## terbium diboride in P6/mmm
r²SCAN results
lattice parameter a: 3.304 Å
c-axis length: 3.901 Å
lab value: a = 3.28, c = 3.86 Å (hexagonal)